## oxygen vacancy (V_O) in a-SnO2, sample size 24 (sites that can act as electron traps), Fermi level at EC
HSE06 hybrid DFT results
remark: a learned potential made the glass; not checked against measurements
fraction of sites for which q = +2 is the stable charge state: 92 %
fraction of sites for which q = 0 is the stable charge state: 8 %

## V_O in a-In-Al-O (In:Al = 2:1), sample size 10 (sites that can act as electron traps), Fermi level at EC
HSE06 hybrid DFT results
remark: a learned potential made the glass; not checked against measurements
fraction of sites for which q = +2 is the stable charge state: 60 %
fraction of sites for which q = 0 is the stable charge state: 40 %

## an O vacancy in amorphous In-Sn-Zn oxide (In:Sn:Zn = 4:1:1), 21 sampled sites that can trap electrons, Fermi level at the conduction band minimum
DD-PBE0 results
remark: a learned potential made the glass; not checked against measurements
fraction of sites for which q = +2 is the stable charge state: 90 %
fraction of sites for which q = 0 is the stable charge state: 10 %